First-principles data

Within r2SCAN, MgZn5S5Se in P3m1 (remark: without LO-TO splitting) is found to have a top optical phonon of 398 cm⁻¹.